DFT results

At the LC-ωPBE level, a Si dangling bond (backed by two O and one Si) near the interface of SiO2 on Si0.75Ge0.25(110) strained to Si (1.4 Å into the amorphous SiO2 from interface 1, total charge 0, reaction: Si• + H2S → Si-SH + H) (remark: one path at one site in one model; the bonds that change differ from those named; the released atom ends up bonded, not free; an end point may not be fully relaxed; not checked against measurements) shows a formation energy of the final state from the neutral dangling bond and gas-phase H2S of -0.63 eV.